Calculated properties

HgCdTe2 [I-42d] by r2SCAN+SOC (remark: The undoped crystal's own electrons and holes change the coefficient by 10 μV/K or more up to 10¹⁸ per cm³ at 300 K, up to 10¹⁹ at 600 K and up to 10¹⁹ at 900 K, and the second set's often at heavier doping and lower temperature too. Those values, of which some even have their sign reversed, hang on the gap, and on giving electrons and holes the same relaxation time. r2SCAN usually makes a gap too narrow. HSE06 gives these bands a gap of 0.48 eV) => intrinsic carrier conc. (T = 300 K) 9.1e+16 cm⁻³, intrinsic carrier conc. (T = 600 K) 9.6e+17 cm⁻³, intrinsic carrier conc. (T = 900 K) 3.2e+18 cm⁻³
CsNa3Li12Ge4O16 [I4/m], electrons by r2SCAN+SOC => S (300 K, doping 1e+18 cm⁻³) -405 μV K⁻¹, S (300 K, doping 1e+19 cm⁻³) -214 μV K⁻¹, S (300 K, doping 1e+20 cm⁻³) -69 μV K⁻¹
Ca4 F10 Mg1 [I4/m], electrons in the conduction band by HSE06+SOC => S (600 K, doping 1e+18 cm⁻³) -508 μV K⁻¹, S (600 K, doping 1e+19 cm⁻³) -312 μV K⁻¹, S (600 K, doping 1e+20 cm⁻³) -134 μV K⁻¹
tetragonal PbVO3 by r2SCAN+U and HSE06 => elastic tensor component C11 167 GPa, elastic tensor component C12 96.8 GPa, elastic tensor component C13 43.5 GPa, elastic tensor component C33 46.6 GPa, elastic tensor component C44 51.0 GPa, elastic tensor component C66 96.1 GPa
vanadium tribromide [P-1], calculated at 300 K by r2SCAN+U+rVV10 => median group velocity vg of the heat carriers in the most thermally resistive direction 1.1 km/s, median τph (heat carriers, lowest-κ direction) 13 ps
As1 Ba2 O6 Sc1 [Fm-3m] by DFT (r2SCAN) => one-dimensional rms displacement of Ba atoms at 298 K 0.065 Å, one-dimensional rms displacement of Sc atoms at 298 K 0.064 Å, one-dimensional rms displacement of As atoms at 298 K 0.050 Å, one-dimensional rms displacement of O atoms at 298 K 0.073 Å
Bi3 O16 V4 Y1 [C222], electrons in the conduction band by r2SCAN+SOC => maximum PF/τ at 300 K 14 ×10¹⁰ W/(m K² s), maximum PF/τ at 600 K 22 ×10¹⁰ W/(m K² s), maximum PF/τ at 900 K 27 ×10¹⁰ W/(m K² s)
Ag3 F8 P1 [C222], p-type transport by r2SCAN+SOC (remark: The holes are so heavy that they may hop rather than move in bands, which the calculation assumes) => S (300 K, doping 1e+18 cm⁻³) 777 μV K⁻¹, S (300 K, doping 1e+19 cm⁻³) 579 μV K⁻¹, S (300 K, doping 1e+20 cm⁻³) 381 μV K⁻¹, S (300 K, doping 1e+21 cm⁻³) 186 μV K⁻¹
P1 Se1 Y2 [R-3m] by DFT (r2SCAN) => room-temperature resistivity 18 micro-ohm cm
bichromate of potash [C2/c] by DFT (r2SCAN) => vibrational free energy at 50 K 69 meV per atom, vibrational free energy at 100 K 65 meV per atom, vibrational free energy at 200 K 51 meV per atom, vibrational free energy at 298 K 28 meV per atom, vibrational free energy at 600 K -77 meV per atom, vibrational free energy at 1000 K -269 meV per atom
GeSeS [P21/c] by r2SCAN+rVV10 => rms displacement of S along the a axis at 298 K 0.167 Å, √⟨u_b²⟩ of S at 298 K 0.136 Å, square root of the c-axis mean-square displacement (MSD) of S at 298 K 0.120 Å
double perovskite Ba2CaTeO6, p-type transport by HSE06+SOC => S (600 K, doping 1e+18 cm⁻³) 819 μV K⁻¹, S (600 K, doping 1e+19 cm⁻³) 621 μV K⁻¹, S (600 K, doping 1e+20 cm⁻³) 423 μV K⁻¹, S (600 K, doping 1e+21 cm⁻³) 225 μV K⁻¹
Nd1 Rb1 Te4 [P4/nbm], calculated at 300 K by r2SCAN+rVV10 => median group velocity vg of the heat carriers in the most thermally resistive direction 0.91 km/s, median τph (heat carriers, lowest-κ direction) 14 ps
O4 Ru1 Zn1 [P2/c], calculated at 600 K by DFT (r2SCAN) => median group velocity of heat-carrying phonons along the direction of highest thermal conductivity 2.6 km/s, median heat-carrier lifetime in the most thermally conductive direction 2.0 ps
Cu2ZrTeSeS [C2/m] by DFT (r2SCAN) => one-dimensional rms displacement of Cu atoms at 0 K 0.051 Å, one-dimensional rms displacement of Zr atoms at 0 K 0.039 Å, one-dimensional rms displacement of Te atoms at 0 K 0.037 Å, one-dimensional rms displacement of Se atoms at 0 K 0.043 Å, one-dimensional rms displacement of S atoms at 0 K 0.051 Å
Ba4Ti3O10 [I4/mmm] by DFT (r2SCAN) (remark: has imaginary modes) => minimum phonon frequency (negative if imaginary) -203 cm^-1, frequency of the highest phonon mode 738 cm^-1, frequency of the highest longitudinal optical (LO) mode at the Γ point 652 cm^-1